Simulation summary

DFT-PBEsol gives Ge<sub>7</sub>Si<sub>3</sub> (Cm) an a-axis lattice constant of 6.866 Å, a b of 3.964 Å and a lattice constant c of 16.34 Å.